1. In$_{2}$ScGaAl$_{4}$O$_{12}$ (P1, triclinic): hybrid DFT (HSE06) (remark: doubtful: it includes the strain energy of another functional's geometry) energy of mixing from InGaAl2O6 and InScAl2O6 in the Cm structure 8.829 meV/atom